{"formula": "PbPu3", "sg": "Pm-3m", "xc": "r²SCAN", "total magnetic moment per atom [μ_B/atom]": 4.5}